Simulation summary

| formula | symmetry | theory | remark | result |
|---|---|---|---|---|
| Pb2CdS2Se | P-3m1 | OFR2 | - | directionally averaged hole effective mass (harmonic mean) 0.521 mₑ |
| Al3GaS4Se2 | Cm | LAK | - | directionally averaged hole effective mass (harmonic mean) 1.977 mₑ |
| Cd2Zn4S3Se3 | P3m1 | DFT-r2SCAN | - | directionally averaged hole effective mass (harmonic mean) 0.434 mₑ |
| GaAl4As5 | I-4m2 | DFT-PBEsol | - | directionally averaged hole effective mass (harmonic mean) 0.203 mₑ; G_Hill 40.21 GPa; Young's modulus E in the Hill approximation 101.6 GPa; Poisson's ratio (Voigt–Reuss–Hill average) 0.264; Vickers hardness H_V from an empirical formula 6.072 GPa |
| RbIBr2 (rubidium dibromoiodide) | P6_3/mmc | rev-vdW-DF2 | - | directionally averaged hole effective mass (harmonic mean) 1.974 mₑ; elastic constant C11 8.18 GPa; elastic constant C12 6.98 GPa; elastic constant C13 8.84 GPa; elastic constant C33 17.64 GPa |
| ZrTi3S8 | R-3m | OFR2 | doubtful: the gap is so narrow that the bands may be inverted | directionally averaged hole effective mass (harmonic mean) 0.261 mₑ |
| Cs2NaIrCl6 | Fm-3m | DFT-r2SCAN | - | directionally averaged hole effective mass (harmonic mean) 2.847 mₑ; ω_max(Γ) of the simulation cell 326.9 1/cm |
| Sr3PBr3 | Pm-3m | DFT (LDA) | - | directionally averaged hole effective mass (harmonic mean) 0.333 mₑ; G_Hill 22.13 GPa; Young's modulus E in the Hill approximation 56.45 GPa; elastic constant C11 105.1 GPa; elastic constant C12 10.34 GPa |